Computed values

Q: What does MACE-MPA-0 (machine-learned potential) give for WSnS4 (space group I-4)?
A: The volume is 31.8 Å3/atom.